Relaxed structures from a DFT study of interstitial H in amorphous In-Sn-Zn oxide (In:Sn:Zn = 1:1:1)

They can include metastable forms and reference structures, such as a clean host or a free molecule. Learned potentials proposed many of the starting structures, and made any amorphous part.

A periodic cell (HIn20O90Sn20Zn20, charge -1), relaxed in r2SCAN:
151
Lattice="12.3231 0 0 0 12.3231 0 0 0 12.3231" pbc="T T T"
O 1.049 6.476 0.001
O 5.504 9.903 0.013
O 10.526 10.91 0.117
O 0.796 10.51 0.168
Zn 8.817 11.847 0.341
O 1.366 0.806 0.36
Zn 2.526 11.315 0.45
Zn 10.389 2.229 0.564
In 5.319 5.17 0.583
O 7.575 4.856 0.767
O 10.453 5.473 1.006
O 2.519 8.46 1.023
O 5.393 3.166 1.126
O 5.645 7.313 1.071
O 8.608 8.321 1.068
In 7.398 2.731 1.152
In 4.418 1.317 1.287
O 2.772 5.022 1.294
O 11.642 8.536 1.306
O 8.928 1.252 1.438
O 6.341 0.619 1.567
O 11.737 2.955 1.68
In 8.792 6.337 1.804
Sn 11.768 10.536 1.763
O 3.851 11.569 1.764
In 5.782 10.721 1.956
O 7.977 11.015 1.98
O 11.679 0.178 2.161
Sn 0.853 1.667 2.227
O 2.817 2.164 2.215
In 2.176 6.803 2.292
Zn 11.415 4.705 2.497
O 4.979 5.306 2.762
Zn 8.673 9.338 2.849
Sn 7.745 0.466 3.026
In 3.187 4.009 3.156
O 0.161 6.37 3.179
Sn 5.613 7.295 3.156
O 0.782 9.778 3.202
O 6.511 9.124 3.259
O 10.472 10.232 3.312
O 7.444 2.629 3.393
O 7.393 6.15 3.408
O 3.721 8.05 3.417
O 9.583 7.504 3.586
In 11.555 8.256 3.607
H 4.539 1.596 3.742
O 1.129 3.405 3.695
O 9.808 4.689 3.718
Zn 2.62 9.73 3.688
O 0.924 0.724 4.089
O 6.229 11.879 4.126
In 6.222 4.346 4.152
O 2.526 5.782 4.162
O 9.217 0.663 4.313
In 11.267 12.175 4.322
In 9.258 2.928 4.699
Zn 0.712 5.295 4.693
O 3.453 11.146 4.75
Sn 4.577 0.49 5.032
O 4.353 3.791 5.01
Sn 8.935 6.095 5
Zn 6.569 10.132 5.071
O 11.149 2.095 5.232
O 5.474 6.607 5.152
Sn 0.865 2.282 5.386
O 8.36 10.508 5.497
O 7.629 4.53 5.64
In 3.419 6.985 5.603
O 11.318 8.264 5.725
O 2.347 8.872 5.698
O 2.928 1.588 6.045
O 8.107 7.653 6.019
O 5.264 9.162 6.109
O 0.619 4.165 6.169
O 10.873 11.39 6.23
In 8.968 0.063 6.408
O 5.745 1.84 6.501
O 10.093 5.291 6.451
Zn 0.681 8.233 6.547
In 9.629 9.224 6.468
O 8.74 2.197 6.592
Sn 3.529 10.255 6.585
Sn 6.24 7.511 6.837
O 4.899 11.75 6.771
Sn 4.11 3.09 6.891
O 1.746 6.529 6.907
O 0.431 1.299 7.102
Zn 10.895 2.194 7.276
In 7.232 3.424 7.474
O 4.402 6.968 7.648
O 2.218 11.471 7.771
O 7.582 12.01 7.863
O 2.383 3.313 7.958
O 5.302 4.204 7.981
Sn 1.094 4.898 8.013
Sn 2.106 1.154 8.128
Sn 5.783 0.505 8.228
Zn 11.255 11.511 8.181
O 7.082 9.046 8.282
O 10.118 0.8 8.421
Sn 10.219 5.237 8.432
O 6.936 6.316 8.361
O 0.791 8.812 8.395
O 3.487 9.356 8.426
O 9.747 10.124 8.402
O 11.576 3.606 8.48
O 9.696 7.309 8.567
O 4.056 1.486 8.669
Zn 2.488 7.488 8.67
O 12.027 6.129 8.804
O 8.591 3.956 8.956
Zn 11.468 8.069 9.114
Zn 5.262 9.372 9.142
O 6.74 1.953 9.273
In 4.99 5.84 9.433
Sn 1.878 10.263 9.433
Sn 8.046 10.739 9.359
O 2.434 5.66 9.459
Sn 7.964 7.645 9.486
O 5.879 11.199 9.568
O 0.035 11.061 9.697
O 1.216 1.315 9.92
In 8.888 1.623 9.901
Zn 12.141 2.724 10.151
O 5.503 7.912 10.337
Zn 5.148 2.668 10.474
O 9.99 5.192 10.485
O 2.219 8.58 10.652
O 8.298 9.249 10.746
O 6.068 4.455 10.765
O 2.947 11.261 10.822
O 8.382 12.102 10.788
Sn 8.088 4.688 11.006
O 10.895 1.549 11.145
O 3.365 3.342 11.13
O 11.418 8.044 11.065
O 0.497 4.168 11.2
O 7.825 6.672 11.185
Zn 4.901 11.472 11.223
Zn 2.603 1.583 11.262
In 12.135 12.209 11.388
O 4.56 1.018 11.542
Sn 2.31 4.977 11.521
O 4.019 6.098 11.481
O 8.537 2.825 11.623
In 11.527 5.81 11.622
In 4.11 8.206 11.953
Zn 9.966 8.967 12.096
Zn 6.996 8.374 12.236
Sn 0.823 8.465 12.162

A periodic cell (HIn20O90Sn20Zn20, charge -1), relaxed in HSE06:
151
Lattice="12.3231 0 0 0 12.3231 0 0 0 12.3231" pbc="T T T"
O 10.523 10.906 0.131
O 0.793 10.517 0.177
Zn 8.788 11.8 0.334
O 1.402 0.814 0.39
Zn 2.529 11.328 0.446
In 5.382 5.175 0.555
O 7.624 4.87 0.724
Zn 10.596 1.891 0.816
O 5.455 3.163 1.039
O 2.5 8.43 1.029
In 7.457 2.754 1.111
O 10.497 5.55 1.055
O 5.658 7.305 1.067
O 8.601 8.316 1.056
In 4.455 1.335 1.257
O 2.667 4.997 1.345
O 11.652 8.562 1.321
O 8.905 1.232 1.42
O 6.344 0.608 1.56
O 11.835 2.961 1.749
O 3.88 11.584 1.735
In 8.796 6.347 1.802
Sn 11.77 10.563 1.76
In 5.781 10.716 1.921
O 7.957 11.018 1.993
O 11.678 0.232 2.118
O 2.892 2.16 2.25
Sn 0.943 1.677 2.27
In 2.17 6.791 2.314
Zn 11.423 4.722 2.519
O 4.997 5.288 2.732
Zn 8.674 9.342 2.833
Sn 7.717 0.482 3.018
Sn 5.604 7.29 3.139
In 3.209 4.021 3.178
O 0.185 6.393 3.234
O 6.476 9.127 3.236
O 0.772 9.812 3.196
O 10.48 10.275 3.301
O 7.458 2.642 3.357
O 7.396 6.159 3.396
O 3.716 8.04 3.402
O 9.586 7.515 3.595
In 11.555 8.276 3.596
O 9.809 4.685 3.738
Zn 2.607 9.725 3.708
H 4.534 1.598 3.774
O 1.205 3.377 3.757
O 0.896 0.718 4.096
In 6.241 4.347 4.13
O 6.234 11.908 4.141
O 2.558 5.782 4.183
O 9.196 0.682 4.289
In 11.24 12.206 4.317
In 9.255 2.934 4.709
Zn 0.758 5.304 4.745
O 3.453 11.147 4.764
Sn 4.573 0.486 5.041
O 4.392 3.781 5.004
Sn 8.934 6.097 4.999
Zn 6.553 10.136 5.035
O 5.475 6.636 5.129
O 11.144 2.092 5.239
Sn 0.859 2.275 5.412
O 8.347 10.509 5.481
O 7.637 4.522 5.62
In 3.424 6.996 5.61
O 11.328 8.336 5.706
O 2.362 8.876 5.705
O 8.107 7.653 6.02
O 2.921 1.594 6.05
O 5.269 9.181 6.121
O 0.599 4.149 6.202
O 10.831 11.451 6.228
In 8.923 0.064 6.379
In 9.623 9.242 6.436
O 5.737 1.831 6.504
O 10.093 5.333 6.453
Zn 0.683 8.24 6.548
O 8.731 2.187 6.586
Sn 3.53 10.263 6.593
Sn 6.231 7.523 6.814
O 4.889 11.757 6.774
Sn 4.115 3.082 6.881
O 1.731 6.516 6.889
O 0.438 1.296 7.113
Zn 10.891 2.18 7.294
In 7.225 3.42 7.465
O 4.394 6.976 7.612
O 2.225 11.475 7.781
O 2.393 3.314 7.949
O 7.576 12.016 7.862
O 5.299 4.209 7.951
Sn 1.114 4.891 8.021
Sn 2.108 1.156 8.135
Sn 5.775 0.511 8.222
Zn 11.203 11.519 8.196
O 6.901 6.363 8.338
O 7.072 9.046 8.289
Sn 10.234 5.23 8.427
O 0.799 8.8 8.4
O 3.474 9.36 8.42
O 9.708 10.126 8.368
O 10.113 0.831 8.486
O 11.558 3.594 8.504
O 9.723 7.29 8.578
O 4.048 1.481 8.654
Zn 2.477 7.488 8.665
O 12.044 6.102 8.797
O 8.549 4.078 8.903
Zn 11.5 8.028 9.143
Zn 5.249 9.354 9.144
O 6.741 1.954 9.242
Sn 8.013 10.715 9.333
In 4.966 5.852 9.411
Sn 7.99 7.638 9.441
Sn 1.875 10.259 9.428
O 2.465 5.661 9.458
O 5.863 11.197 9.543
O 0.038 11.056 9.684
O 1.208 1.318 9.92
In 8.856 1.558 9.947
Zn 12.092 2.717 10.198
O 5.412 7.884 10.33
Zn 5.165 2.688 10.504
O 10.001 5.16 10.493
O 6.047 4.498 10.728
O 2.197 8.607 10.67
O 8.287 9.229 10.712
O 2.924 11.271 10.809
O 8.345 12.044 10.784
Sn 8.076 4.688 10.937
O 7.808 6.666 11.122
O 11.418 8.037 11.086
O 3.359 3.349 11.155
O 0.508 4.169 11.199
Zn 4.882 11.465 11.199
O 10.912 1.507 11.257
Zn 2.604 1.593 11.252
In 12.191 12.2 11.368
O 4.559 1.017 11.527
O 8.383 2.81 11.514
O 3.998 6.078 11.549
Sn 2.306 4.97 11.559
In 11.522 5.779 11.642
In 4.086 8.183 11.967
Zn 9.97 8.968 12.097
Zn 6.992 8.353 12.2
Sn 0.814 8.462 12.175
O 1.039 6.481 12.284
O 5.486 9.885 12.319

A periodic cell (HIn20O90Sn20Zn20, charge +1), relaxed in r2SCAN:
151
Lattice="12.3231 0 0 0 12.3231 0 0 0 12.3231" pbc="T T T"
O 1.065 6.436 0.054
O 0.786 10.541 0.099
O 10.397 10.779 0.062
Zn 8.69 11.772 0.327
In 5.265 5.071 0.547
Zn 2.541 11.257 0.479
Zn 10.396 2.075 0.66
O 7.526 4.845 0.734
O 5.303 2.994 0.898
O 2.217 1.179 0.969
In 7.333 2.729 1.094
O 10.472 5.595 1.051
O 5.615 7.267 1.055
O 8.578 8.295 1.086
O 2.483 8.436 1.071
O 11.879 0.286 1.253
O 2.762 4.793 1.305
O 8.814 1.213 1.362
O 11.765 8.563 1.376
O 6.233 0.475 1.566
In 4.29 1.213 1.602
Sn 11.717 10.602 1.656
O 11.607 2.966 1.834
In 8.722 6.296 1.81
In 5.801 10.652 1.921
O 3.75 11.247 1.946
O 7.971 10.996 2.028
In 2.152 6.656 2.209
Sn 0.696 1.623 2.258
Zn 11.331 4.754 2.557
O 5.002 5.217 2.731
Zn 8.619 9.325 2.909
Sn 7.688 0.487 3.022
Sn 5.579 7.294 3.128
O 0.794 10.097 3.233
O 10.505 10.266 3.221
O 7.376 2.671 3.313
In 3.313 3.948 3.312
O 0.122 6.306 3.283
O 6.471 9.132 3.275
O 7.352 6.178 3.417
O 3.685 8.061 3.392
Zn 2.817 9.934 3.354
O 4.165 1.907 3.534
In 11.505 8.18 3.477
O 1.461 2.978 3.557
O 9.538 7.555 3.636
O 9.678 4.726 3.675
O 0.526 0.58 4.024
O 2.515 5.752 4.076
O 9.201 0.754 4.23
In 6.242 4.342 4.174
O 6.149 12.023 4.205
In 9.261 2.889 4.609
In 11.902 11.107 4.682
O 3.315 11.277 4.763
Zn 0.756 5.5 4.933
Sn 4.486 0.605 5.04
Sn 8.895 6.104 5.011
O 5.436 6.676 5.11
Zn 6.515 10.229 5.069
O 4.369 4.109 5.221
O 11.167 2.538 5.348
Sn 0.802 2.16 5.36
O 8.369 10.492 5.369
In 3.364 7.046 5.501
O 11.442 8.816 5.545
O 7.617 4.581 5.686
O 2.308 8.912 5.709
O 8.076 7.667 6.037
O 2.867 1.611 6.06
O 1.045 4.047 6.082
O 5.224 9.233 6.089
In 8.944 0.084 6.226
O 10.839 11.436 6.348
O 10.241 5.537 6.411
O 5.61 1.902 6.462
O 8.689 2.195 6.537
In 9.534 9.206 6.494
Zn 0.649 8.294 6.551
Sn 3.474 10.299 6.556
O 1.527 6.495 6.687
Sn 6.165 7.563 6.785
O 4.84 11.782 6.758
Sn 3.982 3.167 6.9
O 0.402 1.245 7.124
Zn 10.843 2.215 7.254
In 7.197 3.415 7.434
O 4.285 6.985 7.566
O 2.153 11.485 7.803
O 7.594 12.025 7.78
Sn 1.077 4.872 7.985
Sn 5.77 0.503 8.172
Sn 2.053 1.153 8.22
O 2.366 3.262 8.157
O 5.206 4.117 8.15
O 7.05 9.075 8.237
O 6.832 6.376 8.31
Zn 11.17 11.543 8.25
O 11.622 3.639 8.422
Sn 10.225 5.27 8.407
O 0.813 8.772 8.425
O 3.466 9.405 8.428
O 9.711 10.103 8.409
O 10.134 0.876 8.478
O 9.693 7.329 8.575
Zn 2.469 7.529 8.642
O 4.033 1.409 8.764
O 12.041 6.129 8.831
O 8.546 4.085 8.864
Zn 5.244 9.383 9.103
O 6.718 1.982 9.184
Zn 11.48 8.051 9.158
Sn 8.009 10.755 9.313
O 2.435 5.698 9.387
In 4.921 5.955 9.41
Sn 7.925 7.658 9.43
Sn 1.87 10.282 9.464
O 5.884 11.216 9.53
O 12.307 10.999 9.698
In 8.838 1.626 9.896
Zn 5.026 3.02 9.92
O 1.18 1.256 10.077
Zn 12.088 2.719 10.131
O 5.437 7.916 10.313
O 10.016 5.099 10.481
O 6.036 4.588 10.721
O 2.228 8.608 10.682
O 8.225 9.252 10.71
O 8.36 12.091 10.765
O 2.94 11.315 10.866
O 3.412 3.331 11.009
Sn 8.063 4.708 10.954
O 7.882 6.698 11.143
O 11.411 8.008 11.117
O 10.835 1.598 11.157
O 0.5 4.127 11.21
Zn 4.904 11.339 11.174
Zn 2.665 1.596 11.291
In 11.863 12.126 11.335
O 8.379 2.824 11.535
Sn 2.304 4.919 11.505
O 3.943 6.093 11.519
In 11.52 5.77 11.637
O 4.552 0.846 11.726
H 5.255 1.514 11.774
In 4.087 8.18 11.984
Zn 9.853 8.88 12.023
Zn 6.983 8.301 12.219
Sn 0.831 8.446 12.167
O 5.492 9.85 12.317

A periodic cell (HIn20O90Sn20Zn20, charge +1), relaxed in HSE06:
151
Lattice="12.3231 0 0 0 12.3231 0 0 0 12.3231" pbc="T T T"
O 1.047 6.427 0.041
O 0.778 10.527 0.108
O 10.403 10.769 0.089
Zn 8.68 11.748 0.332
In 5.254 5.054 0.533
Zn 2.546 11.233 0.476
Zn 10.453 1.974 0.742
O 7.527 4.861 0.696
O 5.335 2.972 0.869
O 2.223 1.19 1.009
In 7.364 2.764 1.062
O 10.459 5.59 1.077
O 5.598 7.252 1.054
O 8.559 8.274 1.067
O 2.473 8.4 1.058
O 11.894 0.265 1.297
O 8.781 1.211 1.337
O 2.748 4.8 1.312
O 11.789 8.556 1.399
O 6.2 0.428 1.573
In 4.293 1.207 1.62
Sn 11.733 10.582 1.671
In 8.703 6.293 1.804
O 11.632 2.938 1.885
In 5.789 10.626 1.896
O 7.953 10.998 2.035
O 3.747 11.221 1.951
In 2.147 6.647 2.212
Sn 0.719 1.605 2.301
Zn 11.313 4.743 2.58
O 5.007 5.195 2.719
Zn 8.605 9.315 2.885
Sn 7.652 0.498 3.001
Sn 5.564 7.281 3.117
O 0.785 10.127 3.246
O 10.506 10.243 3.215
O 7.376 2.67 3.273
In 3.313 3.954 3.323
O 0.124 6.316 3.294
O 6.446 9.124 3.258
O 7.338 6.169 3.408
O 3.679 8.054 3.383
Zn 2.814 9.952 3.381
O 4.184 1.906 3.539
In 11.476 8.166 3.487
O 1.491 2.953 3.588
O 9.524 7.526 3.636
O 9.661 4.697 3.697
O 0.531 0.582 4.056
In 6.249 4.314 4.145
O 2.525 5.757 4.077
O 9.161 0.755 4.207
O 6.168 12.058 4.24
In 9.271 2.866 4.618
In 11.872 11.117 4.673
O 3.342 11.288 4.787
Zn 0.773 5.518 4.946
Sn 8.869 6.082 5.008
Zn 6.512 10.234 5.044
Sn 4.496 0.616 5.054
O 5.42 6.707 5.1
O 4.391 4.099 5.207
Sn 0.806 2.166 5.381
O 11.171 2.508 5.358
O 8.373 10.467 5.378
In 3.361 7.069 5.491
O 11.43 8.823 5.547
O 7.595 4.563 5.67
O 2.332 8.935 5.722
O 8.064 7.65 6.035
O 2.893 1.626 6.065
O 1.007 4.054 6.092
O 5.238 9.255 6.113
In 8.921 0.063 6.189
O 10.839 11.5 6.333
O 10.203 5.535 6.408
O 5.622 1.904 6.462
O 8.695 2.174 6.532
Zn 0.661 8.316 6.547
In 9.521 9.178 6.495
Sn 3.489 10.319 6.576
O 1.543 6.504 6.675
Sn 6.152 7.573 6.773
O 4.846 11.801 6.772
Sn 4.013 3.173 6.887
O 0.443 1.267 7.141
Zn 10.858 2.209 7.27
In 7.219 3.406 7.429
O 4.287 6.99 7.562
O 2.186 11.507 7.83
O 7.609 12.034 7.778
Sn 1.086 4.871 7.978
O 2.397 3.282 8.123
O 5.226 4.124 8.134
Sn 5.791 0.516 8.167
Sn 2.088 1.174 8.228
O 7.057 9.085 8.244
Zn 11.154 11.558 8.248
O 6.818 6.421 8.3
O 11.628 3.652 8.438
Sn 10.238 5.281 8.394
O 0.822 8.788 8.421
O 3.468 9.416 8.432
O 9.696 10.121 8.376
O 10.17 0.914 8.545
O 9.715 7.346 8.548
Zn 2.471 7.532 8.631
O 4.063 1.428 8.761
O 8.529 4.177 8.834
O 12.044 6.136 8.765
Zn 5.249 9.386 9.108
O 6.753 1.986 9.159
Zn 11.514 8.029 9.178
Sn 8.004 10.748 9.293
O 2.412 5.701 9.387
In 4.941 5.972 9.403
Sn 7.96 7.667 9.391
Sn 1.875 10.287 9.467
O 5.894 11.231 9.522
O -0.001 11.017 9.695
In 8.835 1.587 9.93
Zn 5.01 3.033 9.9
O 1.216 1.276 10.065
Zn 12.088 2.697 10.145
O 5.394 7.918 10.32
O 10.012 5.143 10.468
O 6.028 4.598 10.702
O 2.202 8.616 10.689
O 8.238 9.244 10.681
O 8.363 12.056 10.761
Sn 8.054 4.72 10.902
O 2.947 11.288 10.873
O 3.402 3.353 11.019
O 7.855 6.7 11.086
O 11.41 7.995 11.133
O 10.861 1.562 11.214
O 0.494 4.131 11.214
Zn 4.91 11.364 11.165
Zn 2.65 1.626 11.327
In 11.847 12.084 11.348
O 8.361 2.848 11.485
Sn 2.291 4.93 11.5
O 3.934 6.083 11.522
O 4.528 0.863 11.741
In 11.503 5.74 11.672
H 5.194 1.562 11.825
In 4.069 8.166 11.982
Zn 9.84 8.879 12.011
Zn 6.961 8.269 12.18
Sn 0.824 8.431 12.17
O 5.475 9.843 12.303

A periodic cell (HIn20O90Sn20Zn20, charge +1), relaxed in r2SCAN:
151
Lattice="12.3231 0 0 0 12.3231 0 0 0 12.3231" pbc="T T T"
O 1.042 6.399 0.107
O 0.779 10.568 0.126
O 10.397 10.835 0.059
Zn 8.668 11.793 0.323
Zn 2.54 11.344 0.449
In 5.466 5.241 0.565
O 7.633 4.925 0.697
Zn 10.498 1.966 0.765
O 5.402 3.138 0.793
H 3.067 3.966 0.948
O 2.243 1.145 0.975
In 7.422 2.818 1.101
O 10.5 5.58 1.071
O 5.732 7.377 1.053
O 8.624 8.342 1.077
O 2.425 8.445 1.168
O 11.893 0.329 1.274
O 11.683 8.602 1.348
O 8.82 1.248 1.356
In 4.371 1.358 1.397
O 6.232 0.493 1.512
O 2.436 4.282 1.617
Sn 11.705 10.649 1.667
O 11.694 2.974 1.837
In 8.798 6.367 1.824
In 5.793 10.668 1.854
O 3.75 11.152 1.906
O 7.958 11.035 2.012
In 2.302 6.515 2.098
Sn 0.774 1.629 2.291
Zn 11.375 4.738 2.567
O 4.95 5.272 2.707
Zn 8.646 9.391 2.923
Sn 7.635 0.53 2.998
Sn 5.639 7.337 3.123
O 0.164 6.301 3.244
O 6.506 9.174 3.248
O 0.776 10.046 3.231
O 10.5 10.308 3.231
O 7.336 2.728 3.29
Zn 2.822 9.904 3.268
O 4.152 1.846 3.435
O 7.39 6.19 3.388
O 3.743 8.038 3.382
In 11.576 8.182 3.448
In 3.307 3.83 3.546
O 9.591 7.572 3.636
O 1.414 2.938 3.681
O 9.721 4.728 3.678
O 0.514 0.539 4.04
O 2.541 5.733 4.049
O 9.125 0.796 4.226
In 6.22 4.436 4.203
O 6.127 12.048 4.184
In 9.205 2.922 4.638
In 11.921 11.076 4.706
O 3.293 11.25 4.738
Zn 0.77 5.483 4.877
Sn 4.443 0.592 5.001
Sn 8.942 6.114 5.002
Zn 6.492 10.266 5.02
O 5.514 6.646 5.085
O 4.401 4.048 5.314
O 8.355 10.487 5.321
Sn 0.724 2.118 5.398
O 11.092 2.457 5.372
In 3.416 7.045 5.435
O 11.483 8.825 5.526
O 7.691 4.546 5.651
O 2.331 8.877 5.709
O 2.838 1.623 6.045
O 8.124 7.686 6.034
O 5.23 9.229 6.023
O 0.934 4.044 6.059
In 8.896 0.07 6.189
O 10.287 5.554 6.4
In 9.575 9.248 6.444
O 10.791 11.4 6.351
O 5.635 1.855 6.458
Zn 0.673 8.256 6.528
Sn 3.479 10.289 6.54
O 8.68 2.172 6.586
O 1.596 6.47 6.7
O 4.819 11.778 6.74
Sn 6.201 7.609 6.755
Sn 4.013 3.065 7.03
O 0.351 1.217 7.156
Zn 10.751 2.187 7.277
In 7.182 3.387 7.442
O 4.328 6.997 7.466
O 2.114 11.444 7.784
O 7.565 12.027 7.766
Sn 1.051 4.847 7.917
O 5.291 4.156 8.037
Sn 5.738 0.51 8.173
Sn 2.008 1.102 8.216
O 2.31 3.288 8.182
O 6.897 6.415 8.266
O 6.977 9.061 8.287
Zn 11.112 11.506 8.268
O 11.559 3.623 8.397
Sn 10.241 5.266 8.386
O 0.855 8.736 8.401
O 3.48 9.4 8.423
O 9.632 10.087 8.393
O 9.79 7.343 8.53
Zn 2.578 7.548 8.493
O 10.137 0.856 8.555
O 3.968 1.446 8.644
O 8.521 4.14 8.846
O 12.098 6.097 8.825
O 6.685 1.956 9.244
In 4.999 5.859 9.23
Zn 11.565 8.02 9.171
Zn 5.207 9.318 9.243
Sn 7.945 10.765 9.305
O 2.632 5.77 9.373
Sn 8.038 7.685 9.364
Sn 1.861 10.243 9.466
O 5.832 11.2 9.519
O 12.286 10.959 9.691
In 8.792 1.595 9.923
O 1.142 1.264 10.077
Zn 12.025 2.711 10.112
O 5.122 7.727 10.315
O 9.983 5.193 10.456
O 2.184 8.605 10.743
O 8.232 9.254 10.694
Zn 5.254 2.735 10.775
O 5.956 4.642 10.757
O 2.91 11.319 10.825
O 8.308 12.071 10.776
Sn 8.041 4.752 10.886
O 0.472 4.224 11.021
O 7.779 6.735 11.06
O 11.427 7.995 11.117
Zn 2.652 1.619 11.239
O 10.816 1.607 11.2
O 3.335 3.436 11.243
Zn 4.881 11.523 11.175
Sn 2.248 5.071 11.25
In 11.879 12.135 11.31
O 8.263 2.865 11.464
O 4.532 1.033 11.588
In 11.49 5.78 11.652
Zn 9.905 8.927 12.033
In 4.04 8.229 12.053
Zn 7.039 8.382 12.201
Sn 0.817 8.455 12.23
O 5.49 9.887 12.211
O 3.634 6.109 12.304

A periodic cell (HIn20O90Sn20Zn20, charge +1), relaxed in HSE06:
151
Lattice="12.3231 0 0 0 12.3231 0 0 0 12.3231" pbc="T T T"
O 1.033 6.38 0.073
O 0.77 10.543 0.133
O 10.401 10.821 0.08
Zn 8.662 11.774 0.326
Zn 2.534 11.331 0.464
In 5.451 5.236 0.555
O 7.635 4.966 0.665
Zn 10.526 1.901 0.815
O 5.471 3.128 0.753
H 2.975 4.016 0.944
O 2.257 1.139 1.022
In 7.492 2.891 1.093
O 10.494 5.561 1.085
O 5.712 7.361 1.051
O 8.614 8.328 1.062
O 2.413 8.378 1.16
O 11.913 0.289 1.317
O 8.784 1.251 1.335
In 4.385 1.409 1.393
O 11.701 8.584 1.365
O 6.167 0.431 1.532
O 2.43 4.336 1.678
Sn 11.717 10.616 1.674
In 8.802 6.374 1.827
In 5.767 10.634 1.822
O 11.71 2.933 1.883
O 3.728 11.055 1.913
O 7.931 11.041 2.01
In 2.261 6.508 2.134
Sn 0.785 1.593 2.329
Zn 11.368 4.719 2.581
O 4.97 5.254 2.702
Zn 8.632 9.395 2.9
Sn 7.59 0.544 2.969
Sn 5.627 7.322 3.112
O 6.481 9.165 3.224
O 10.493 10.291 3.218
O 7.335 2.737 3.253
O 0.175 6.31 3.255
Zn 2.816 9.906 3.312
O 0.752 10.043 3.253
O 4.174 1.854 3.436
O 7.39 6.191 3.382
O 3.74 8.021 3.39
In 11.564 8.178 3.461
In 3.309 3.83 3.572
O 9.595 7.544 3.635
O 1.448 2.892 3.702
O 9.716 4.706 3.698
O 0.511 0.527 4.07
O 2.556 5.731 4.073
O 9.075 0.805 4.198
In 6.23 4.428 4.189
O 6.15 12.093 4.233
In 9.209 2.906 4.645
In 11.875 11.085 4.696
O 3.318 11.266 4.764
Zn 0.788 5.515 4.908
Sn 4.452 0.608 5.014
Sn 8.932 6.101 5
Zn 6.482 10.272 4.985
O 5.515 6.669 5.076
O 4.432 4.031 5.309
O 8.351 10.466 5.313
Sn 0.72 2.119 5.41
O 11.09 2.424 5.371
In 3.422 7.066 5.432
O 11.473 8.843 5.532
O 7.69 4.53 5.635
O 2.357 8.898 5.729
O 2.868 1.637 6.049
O 8.125 7.678 6.029
O 5.243 9.252 6.041
In 8.854 0.056 6.141
O 0.9 4.041 6.059
O 10.765 11.444 6.337
O 10.262 5.564 6.401
In 9.564 9.245 6.439
O 5.653 1.861 6.47
Zn 0.686 8.288 6.532
O 8.686 2.154 6.583
Sn 3.496 10.311 6.56
O 1.583 6.473 6.679
Sn 6.199 7.624 6.737
O 4.822 11.8 6.757
Sn 4.042 3.069 7.031
O 0.387 1.23 7.162
Zn 10.751 2.183 7.282
In 7.202 3.381 7.441
O 4.33 7.008 7.45
O 2.142 11.46 7.808
O 7.58 12.034 7.764
Sn 1.051 4.844 7.9
O 5.315 4.169 8.022
Sn 5.759 0.525 8.172
Sn 2.039 1.118 8.212
O 2.331 3.308 8.151
O 6.887 6.457 8.246
O 6.985 9.076 8.288
Zn 11.088 11.531 8.264
O 11.553 3.636 8.397
Sn 10.251 5.28 8.379
O 0.868 8.744 8.409
O 3.483 9.419 8.431
O 9.621 10.1 8.369
O 9.803 7.354 8.522
Zn 2.593 7.558 8.491
O 10.182 0.904 8.628
O 3.991 1.469 8.635
O 8.507 4.216 8.82
O 12.104 6.094 8.787
O 6.724 1.955 9.23
In 5.019 5.87 9.21
Zn 11.591 7.999 9.19
Zn 5.215 9.321 9.244
O 2.624 5.764 9.349
Sn 8.055 7.698 9.331
Sn 7.942 10.763 9.29
Sn 1.863 10.251 9.472
O 5.844 11.218 9.514
O 12.294 10.973 9.683
In 8.787 1.573 9.952
O 1.174 1.276 10.052
Zn 12.026 2.682 10.105
O 5.084 7.721 10.297
O 9.973 5.24 10.444
O 5.955 4.645 10.741
O 8.244 9.249 10.669
Zn 5.238 2.753 10.832
Sn 8.034 4.772 10.846
O 2.169 8.619 10.755
O 2.899 11.311 10.839
O 8.318 12.048 10.77
O 0.466 4.228 10.993
O 7.745 6.743 11.005
O 11.429 7.981 11.133
Sn 2.234 5.085 11.213
Zn 4.866 11.527 11.158
Zn 2.632 1.625 11.265
O 10.857 1.571 11.251
O 3.3 3.447 11.331
In 11.861 12.091 11.32
O 8.3 2.904 11.442
O 4.512 1.037 11.6
In 11.479 5.748 11.668
In 4.023 8.2 12.046
Zn 9.894 8.924 12.014
O 3.641 6.088 12.249
Sn 0.812 8.43 12.232
Zn 7.026 8.351 12.176
O 5.472 9.862 12.189
